K2SnBr6 in P21/c, Se substituting for Br (site 3 of 3), 4.17% Se / PBEsol / calculated widest DOS gap near the Fermi level E_F 0.568 eV / calculated electronic gap between occupied and empty levels 0.568 eV
Li2NbBiO6 in No. 146, point defect Pb_Li (site 1 of 2), 1 in 14 / PBEsol / calculated widest DOS gap near the Fermi level E_F 0.621 eV / calculated electronic gap between occupied and empty levels 0.000 eV
MgCd2Zn3O6 in No. 146, point defect Sb_Cd (site 2 of 2), 1 in 4 / PBE / calculated widest DOS gap near the Fermi level E_F 0.520 eV / calculated electronic gap between occupied and empty levels 0.000 eV
Sb2Se3, point defect I_Se (site 1 of 3) in a sheet, 16.7% I / LDA (remark: doubtful: the moment doesn't fit the electron count, so bands are partly filled on this k-mesh) / calculated widest DOS gap near the Fermi level E_F 0.470 eV / calculated electronic gap between occupied and empty levels 0.000 eV
ordered W0.75Mo0.25O3 in No. 75 / r2SCAN / calculated widest DOS gap near the Fermi level E_F 1.149 eV / calculated electronic gap between occupied and empty levels 1.149 eV
cassiterite (SnO2) / mBJ / calculated widest DOS gap near the Fermi level E_F 2.847 eV / calculated electronic gap between occupied and empty levels 2.847 eV; vs experiment: band gap 3.7 eV (n-type)
PbCdI4 in No. 166 / LDA / calculated widest DOS gap near the Fermi level E_F 1.735 eV / calculated electronic gap between occupied and empty levels 1.735 eV
ordered Hf0.5Zr0.5O2 in No. 11 / PBE / calculated widest DOS gap near the Fermi level E_F 4.282 eV / calculated electronic gap between occupied and empty levels 4.282 eV
ordered Cs0.5K0.5F in No. 123 / HSE06@PBE / calculated widest DOS gap near the Fermi level E_F 6.899 eV / calculated electronic gap between occupied and empty levels 6.899 eV
NaReO4 in I41/a, N substituting for O, 6.25% N / HSEsol / calculated widest DOS gap near the Fermi level E_F 2.225 eV / calculated electronic gap between occupied and empty levels 1.834 eV / total spin magnetic moment of the cell 1 μB / highest spin moment of any atom 0.534 μB
CdZnW2O8 in P2, neutral O vacancy (site 2 of 4), 24-atom cell / HSE06@PBE / calculated widest DOS gap near the Fermi level E_F 2.394 eV / calculated electronic gap between occupied and empty levels 2.394 eV
Li2Si2O5 in No. 37, point defect Cd_Li, 25% Cd / PBEsol+D3 / calculated widest DOS gap near the Fermi level E_F 2.771 eV / calculated electronic gap between occupied and empty levels 0.000 eV
ordered Ga0.5Al0.5N in No. 6, neutral point defect Ga_Al (site 2 of 4), 32-atom cell / HSE06@PBE (remark: doubtful) / calculated widest DOS gap near the Fermi level E_F 4.207 eV
BaSrTi2O6 in Pmm2 / HSEsol / calculated widest DOS gap near the Fermi level E_F 3.299 eV / calculated electronic gap between occupied and empty levels 3.299 eV; vs experiment: Ba0.5Sr0.5TiO3 (alloy, Pm-3m): optical gap 3.2 eV (film, spin-coated at 8000 rpm on Si, annealed at 850 C, Tauc plot from reflectance)
InGaAlN3 in Cm, Zn substituting for In (site 2 of 2), 1 in 4 / LDA / calculated widest DOS gap near the Fermi level E_F 1.212 eV / calculated electronic gap between occupied and empty levels 0.000 eV
2H-WSe2 in P63/mmc, In substituting for W, 1 in 8 / LDA / calculated widest DOS gap near the Fermi level E_F 0.406 eV / calculated electronic gap between occupied and empty levels 0.000 eV; vs experiment: undoped WSe2 (P63/mmc): band gap 1.2 eV (indirect)
ordered Sn1.5GeSi0.5N4 in No. 6 / HSE06@PBE / calculated widest DOS gap near the Fermi level E_F 2.167 eV / calculated electronic gap between occupied and empty levels 2.167 eV
ordered PbSe0.2Te0.8 in No. 69, point defect Ag_Pb (next to 4 Se and 2 Te), 1 in 15 / vdW-DF-C09 / calculated widest DOS gap near the Fermi level E_F 0.829 eV / calculated electronic gap between occupied and empty levels 0.000 eV
Y3LuO6 in R3, neutral F interstitial, 30-atom cell / revPBE / calculated widest DOS gap near the Fermi level E_F 4.657 eV / calculated electronic gap between occupied and empty levels 0.000 eV
HfSiC2 in No. 186, under +0.8% of biaxial strain in the (0001) plane (on the ordered crystal's own axes) / PBE / calculated widest DOS gap near the Fermi level E_F 1.066 eV / calculated electronic gap between occupied and empty levels 1.066 eV
Cd3S2Se in No. 156 / HSE06@PBE / calculated widest DOS gap near the Fermi level E_F 1.476 eV / calculated electronic gap between occupied and empty levels 1.476 eV
Mg2AlInP2O10 in P21, neutral Li interstitial, 32-atom cell / PBEsol / calculated widest DOS gap near the Fermi level E_F 3.120 eV / calculated electronic gap between occupied and empty levels 0.000 eV
NbReS4, point defect Ta_Nb in a sheet, 16.7% Ta / HSE06@PBE / calculated widest DOS gap near the Fermi level E_F 1.969 eV / calculated electronic gap between occupied and empty levels 1.969 eV
SrH2 in No. 225, neutral point defect V_H, 24-atom cell / HSE06 / calculated widest DOS gap near the Fermi level E_F 2.240 eV / calculated electronic gap between occupied and empty levels 0.000 eV